Cu in Fm-3m, cleavage through a sheet of In on Cu sites in the (111) plane, 9.04 In per nm² or 1 per 2 primitive cells of the plane, neutral cell, cut between atomic planes 2.06 Å apart by r2SCAN (remark: not checked against measurements) -> change in the rigid work of separation per In atom (from the pure crystal's) -0.94 eV, peak traction (in rigid separation) 12.7 GPa, relative change in the peak traction (from the pure crystal's) -43.0 %